First-principles data

[ωB97M-V//ωB97X-D3(BJ)] gaseous MoFCl2⁻, anion of: dichlorofluoromolybdenum: spin multiplicity of the lowest electronic state = 5
[r²SCAN+rVV10] Gd/F co-substituted polar orthorhombic HfO₂, Gd at 3.12% of the cation sublattice and F at 1.56% of the anion sublattice, stress-free, one quasi-random Hf31GdO63F cell: effective coordination number of fluorine = 3.0, mean bond length around F = 2.197 Å